Calculated properties

Task: estimate the r²SCAN result for VMoCr2C2 (Pm).
Answer: average distance from the V site to its 3 nearest neighbors 1.991 Å